formula & symmetry & case & theory & remark & result \\
\hline
GdNi2 & Fd-3m & neutral O interstitial, 24-atom cell & PBEsol+DMFT & - & largest lasting moment of a d shell in the paramagnet 0.059 μB; largest instantaneous moment of a d shell 1.047 μB \\
In$_{5}$S$_{7}$(110) & C2/m & 7.2 Å thick film & DFT-PBEsol & - & ionization energy 5.11 eV \\
Sb$_{3}$AsS$_{6}$ & - & I atom occupying a S lattice site (site 4 of 6) in a sheet, 1 in every 18 substituted & DFT-r2SCAN & doubtful: it relaxed to a cell whose proportions differ from the given one's by over 8% & work function 4.52 eV \\
CaY$_{3}$(10$\bar{1}$0) & P6$_{3}$/mmc & 12.6 Å thick film & DFT (LDA) & - & density of states within about 0.2 eV of the Fermi level 2.046 states/eV per atom \\